Computed values

With RPBE + transition-state theory with r²SCAN vibrations, we obtain for the MoSi2(103) surface Si vacancy (C11b, Mo/Si-terminated) (ideal bulk-truncated surface) (remark: the same calculation in r2SCAN missed its lab check on pure metals' adatoms; this ideal face wouldn't be stable in equilibrium) a log10 of the defect's own diffusion coefficient in cm²/s at 300 °C (along [010]) of -10.2.
With RPBE + transition-state theory with r²SCAN vibrations, we obtain for the Zr atom adsorbed on Si-terminated C49-ZrSi2(130) (unreconstructed surface, lowest-energy termination) (remark: the same calculation in r2SCAN missed its lab check on pure metals' adatoms; its lowest form is Si vacancy plus Si adatom plus Zr adatom; a lower path may exist; may depend on the cell's size; uses lower magnetic states in which it wasn't relaxed; this ideal face wouldn't be stable in equilibrium) a log10 of the defect's own diffusion coefficient in cm²/s at 300 °C (along [001]) of -10.2, a log10 of the surface mass-transport diffusivity δD in cm³/s at 100 °C (along [001], stoichiometric crystal) of -43.7, a log10 of the surface mass-transport diffusivity δD in cm³/s at 300 °C (along [001], stoichiometric crystal) of -31.6 and a log10 of the surface mass-transport diffusivity δD in cm³/s at 400 °C (along [001], stoichiometric crystal) of -28.3.
Calculations on V_Pd on PdSi(100) (MnP prototype, Si termination) (ideal bulk-truncated surface) with r²SCAN + transition-state theory with r²SCAN vibrations (remark: this method missed its lab check on pure metals' adatoms; its lowest form is Si vacancy plus Si on Pd's site; another, rearranged cut of this plane is lower; this ideal face wouldn't be stable in equilibrium) yield a log10 of the defect's own diffusion coefficient in cm²/s at 300 °C (across [010]) of -13.5.
With PBEsol + transition-state theory with r²SCAN vibrations, we obtain for the Ni adatom on Ni/Si-terminated δ-Ni2Si(101) (unreconstructed surface, lowest-energy termination) (remark: the same calculation in r2SCAN missed its lab check on pure metals' adatoms; uses lower magnetic states in which it wasn't relaxed) a log10 of the defect's own diffusion coefficient in cm²/s at 300 °C (along [010]) of -8.8, a log10 of the surface mass-transport diffusivity δD in cm³/s at 100 °C (along [010], stoichiometric crystal) of -28.6, a log10 of the surface mass-transport diffusivity δD in cm³/s at 300 °C (along [010], stoichiometric crystal) of -22.4 and a log10 of the surface mass-transport diffusivity δD in cm³/s at 400 °C (along [010], stoichiometric crystal) of -20.6.
Calculations on the Ti vacancy on Si/Ti-terminated C54 TiSi2(100) (truncated-bulk surface, axes chosen with a < b < c) with r²SCAN + transition-state theory with r²SCAN vibrations (remark: this method missed its lab check on pure metals' adatoms; a lower path may exist; may depend on the cell's size; may not be converged with the cell's size; this ideal face wouldn't be stable in equilibrium) yield a log10 of the defect's own diffusion coefficient in cm²/s at 300 °C (along [0-11]) of -9.2.
With PBEsol + transition-state theory with r²SCAN vibrations, we obtain for the W surface vacancy of Si-terminated WSi2(101) in the C11b structure (unreconstructed surface, lowest-energy termination) (remark: the same calculation in r2SCAN missed its lab check on pure metals' adatoms; a lower path may exist; a lower form of the defect may exist; may depend on the cell's size; may not be converged with the cell's size; uses lower magnetic states in which it wasn't relaxed; this ideal face wouldn't be stable in equilibrium) a log10 of the defect's own diffusion coefficient in cm²/s at 300 °C (across [010]) of -35.1, a log10 of the surface mass-transport diffusivity δD in cm³/s at 100 °C (across [010], stoichiometric crystal) of -78.0, a log10 of the surface mass-transport diffusivity δD in cm³/s at 300 °C (across [010], stoichiometric crystal) of -53.1 and a log10 of the surface mass-transport diffusivity δD in cm³/s at 400 °C (across [010], stoichiometric crystal) of -46.3.